TiVMoCo in P4mm, No. 99
functional: r2SCAN meta-GGA
volume: 14 Å³/atom

SnSi(PO4)2 in C2/m
functional: r2SCAN meta-GGA
shear modulus: 60.2 GPa
Young's modulus: 150 GPa
Poisson ratio: 0.24
density: 3.98 g/cm³
hydrostatic bulk modulus: 82.4 GPa
universal anisotropy index: 1.2

Ca₂Ni₁₆Ga in R3m, No. 160
functional: r2SCAN meta-GGA
plasma frequency: 3.09 eV
rms Fermi velocity: 2.09 ×10⁵ m/s
resistivity times mean free path: 16.0 ×10⁻¹⁶ Ω m²
lowest plasma frequency: 2.86 eV
highest plasma frequency: 3.20 eV
resistivity times mean free path along best axis: 15.0 ×10⁻¹⁶ Ω m²

Pt₈In₂Bi in P4/mmm, No. 123
functional: r2SCAN meta-GGA
shear modulus: 58.1 GPa
Young's modulus: 158 GPa
Poisson ratio: 0.36
density: 17.3 g/cm³
hydrostatic bulk modulus: 187 GPa
universal anisotropy index: 0.45

Ra₂Cu₂US₅ in C2/m, No. 12
functional: r2SCAN meta-GGA
energy above hull: 0.0 meV/atom
cohesive energy: 4.75 eV/atom
density: 6.62 g/cm³
formation energy with spin-orbit coupling: -1.652 eV/atom

Ti₂Ni₃Zn in P4/mmm, No. 123
functional: r2SCAN meta-GGA
mean interband ε2 from 800 to 2500 nm: 35

Sr₃Pt₂Ge₂ in Immm, No. 71
functional: r2SCAN meta-GGA
reflectance (450 nm): 51 %
reflectance (550 nm): 53 %
reflectance (633 nm): 51 %
reflectance (650 nm): 50 %

Sr₂AlGe in P2₁/m, No. 11
functional: r2SCAN meta-GGA
formation energy: -0.5 eV/atom